Within r²SCAN, an O atom (bonded to 2 Ga and 1 Zn; 3.15 Å from the defect) at an O vacancy holding one H (charge -1; as H on metal; the missing O was bonded to 1 In and 3 Zn; nearest metals In at 1.6 Å, In at 1.8 Å, Zn at 2.0 Å, Zn at 3.6 Å and In at 3.9 Å) in InGaZnO4 (amorphous, quench rate = 270 K/ps) (remark: not checked against measurements; a learned potential made the glass; metals trap two of the electrons, and in HSE06 such forms are almost never as stable as charge +1; includes a lasting rearrangement of the glass; without the cell's charged background, about 0.2 eV higher per unit of positive charge; with the core hole its sign may differ) is found to have an initial-state ΔBE(O 1s) vs. the O mean in the defect-free film of 0.33 eV and an O 1s binding energy shift without final-state effects, relative to the same atom in the absence of the defect of 0.12 eV.